Computed values

CaZn2Ga2 (space group I4/mmm) by r2SCAN (remark: metallic, and in good metals electrons carry most of the heat) -> B/G 1.96, longitudinal wave speed c_L 4.42 km s⁻¹, speed of sound (transverse waves) 2.44 km s⁻¹, average sound velocity 2.72 km s⁻¹, Debye temperature T_D 304 K, minimum lattice contribution to the thermal conductivity 0.73 W/(m·K)
AuAsTe4 (space group No. 12) by r2SCAN+rVV10 (remark: metallic, and in good metals electrons carry most of the heat) -> B/G 2.99, longitudinal wave speed c_L 3.41 km s⁻¹, speed of sound (transverse waves) 1.64 km s⁻¹, average sound velocity 1.84 km s⁻¹, Debye temperature T_D 184 K, minimum lattice contribution to the thermal conductivity 0.42 W/(m·K)